DFT results

low quartz (silicon(IV) oxide), C replacing Si complexed with interstitial O, charge -1, spin 1/2, about C1 symmetry, nucleus: O with 1 Si at 1.64 Å, part of the defect and with the most spin by r2SCAN on HSE06 geometries (remark: this charge is never the stable one; in a test radical the isotropic part was over 25% off the all-electron value) -> ¹⁷O Fermi contact term -92.7 MHz, axial component of the ¹⁷O hyperfine tensor, (A∥ − A_iso)/2 -125 MHz
monoclinic hafnium dioxide in P21/c, H interstitial defect complexed with a N interstitial defect, charge +1, spin 1/2, about C1 symmetry, nucleus: O with 1 N at 1.35 Å and 3 Hf at 2.17 to 2.33 Å, 1.35 Å from the atom with the most spin by r2SCAN on HSE06 geometries (remark: this charge is never the stable one; in a test radical the isotropic part was over 25% off the all-electron value) -> ¹⁷O Fermi contact term -30.3 MHz, axial component of the ¹⁷O hyperfine tensor, (A∥ − A_iso)/2 -31.7 MHz
corundum (aluminium oxide), vacant O site, charge +1, spin 1/2, about C2 symmetry, nucleus: O with 4 Al at 1.83 to 2.02 Å, 3.48 Å from the atom with the most spin, mean of 2 alike by hybrid DFT (HSE06) -> ¹⁷O Fermi contact term -11.5 MHz, axial component of the ¹⁷O hyperfine tensor, (A∥ − A_iso)/2 -2.34 MHz, CQ(¹⁷O) 2.27 MHz, asymmetry parameter η 0.62, net spin within the atom's Voronoi cell 0.023 electrons, Ns↑ − Ns↓ in the atom's PAW sphere 0.001 electrons
B1 magnesium monoxide, P replacing O, charge +1, spin 1, about D3d symmetry, nucleus: O with 6 Mg at 2.10 to 2.16 Å, 2.96 Å from the atom with the most spin, mean of 6 alike by hybrid DFT (HSE06) -> ¹⁷O Fermi contact term -12.6 MHz, axial component of the ¹⁷O hyperfine tensor, (A∥ − A_iso)/2 -6.36 MHz, CQ(¹⁷O) 0.94 MHz, asymmetry parameter η 0.57, net spin within the atom's Voronoi cell 0.076 electrons, Ns↑ − Ns↓ in the atom's PAW sphere 0.004 electrons